Calculated properties

formula & space group & method & result \\
\hline
LiBH4 & P213 & the Bethe-Salpeter equation for an X-ray absorption spectrum (on r2SCAN's bands) & cross-section at the first peak of the Li K edge by the Bethe-Salpeter equation 14.2 Mb \\
lanthanum phosphate & P2$_1$/c, no. 14 & r2SCAN meta-GGA & electronic permittivity 3.34; lowest optical vibration at Γ 87 cm⁻¹; highest vibration at Γ, with the longitudinal shift 1162 cm⁻¹ \\
Th3P4-type Th$_3$Sb$_4$ & - & DFT (PBEsol) & mean linear thermal expansion at 300 K in the full quasi-harmonic approximation by PBEsol 9.3 10⁻⁶/K; share of the other modes' expansion at 300 K that stiffening modes cancel, by PBEsol 0.0 % \\
Cs$_2$NaGaAs$_2$ & Ibam, no. 72 & vdW-DF3-opt2 & net moment 0.00 μB per atom \\